| Formula | Symmetry | Method | dip position in the reflection spectrum [nm] | Reflectance at the dip [%] |
|---|---|---|---|---|
| rhombohedral Ti2AsSe2 | R-3m | r2SCAN+rVV10 | 600 | 35 |